Within r2SCAN, the (121) surface of Pt3B (space group #17) is found to have a specific surface energy of 1.71 J/m2.

Within r2SCAN+rVV10, the (111) surface of Ba2Pa2O7 (space group Fd-3m) (remark: may be polar) is found to have a specific surface energy of 1.30 J/m2.

Within r2SCAN, the (11-20) surface of Tl2C3N6 (space group #167) is found to have a specific surface energy of 0.37 J/m2.

The (201) surface of Li3SbSe4 (space group #33) was studied in r2SCAN+rVV10, where its specific surface energy equals 0.36 J/m2.

Within r2SCAN, the (211) surface of chalcopyrite SnBeAs2 is found to have a specific surface energy of 0.88 J/m2.

The (20-3) surface of Ni2Zr2Hf (space group #12) (spin-restricted) was studied in r2SCAN, where its specific surface energy equals 1.93 J/m2.

The (0001) surface of W3Al2N6 (space group #182) was studied in r2SCAN (remark: may be polar), where its specific surface energy equals 2.43 J/m2.

The (100) surface of SnOs4Ti2Si (space group #123) was studied in r2SCAN, where its specific surface energy equals 2.47 J/m2.

Within r2SCAN, the (01-15) surface of V2TaC2 (space group #166) is found to have a specific surface energy of 2.05 J/m2.

The (010) surface of LiSn2O3(OH)3 (space group Pmn21) was studied in r2SCAN+rVV10, where its specific surface energy equals 1.09 J/m2.

The (01-15) surface of ScS2H (space group #160) was studied in r2SCAN, where its specific surface energy equals 0.41 J/m2.

The (011) surface of Cu6PdO8 (space group Immm) was studied in r2SCAN, where its specific surface energy equals 0.88 J/m2.